Calculated properties

Within DFT (r2SCAN), K5ClF4 [R-3m] is found to have a computed bandgap of 5.22 eV.
Na$_2$U$_2$O$_5$F$_2$ [I4/mmm] was studied in hybrid DFT (HSE06), where its computed bandgap equals 3.85 eV.
Within hybrid DFT (HSE06), Ba2(PO4)I [P21/c] is found to have a computed bandgap of 5.48 eV.
Within DFT (r2SCAN), La3PtO7 [Cmcm] is found to have a computed bandgap of 0.00 eV.
CuRu$_3$O$_{12}$ [R3c] was studied in hybrid DFT (HSE06), where its computed bandgap equals 0.24 eV.
Within hybrid DFT (HSE06), C$_{14}$H$_{14}$CoN$_2$O$_8$ [P$\bar{1}$] is found to have a computed bandgap of 2.54 eV.
CsAs2S4 [P-1] was studied in hybrid DFT (HSE06), where its computed bandgap equals 2.57 eV.
CoPd$_2$F$_9$ [C2] was studied in r2SCAN+U, where its computed bandgap equals 0.12 eV.
AgVI3 [R-3] was studied in hybrid DFT (HSE06), where its computed bandgap equals 3.33 eV.
Cr$_3$Cl$_5$F [Cmmm] was studied in hybrid DFT (HSE06), where its computed bandgap equals 3.34 eV.
Hf$_4$NiIr$_3$ [I4/mmm] was studied in DFT (r2SCAN), where its computed bandgap equals 0.00 eV.
Within r2SCAN+rVV10, C$_6$H$_6$CdN$_4$O$_4$ [P$\bar{1}$] is found to have a computed bandgap of 2.71 eV.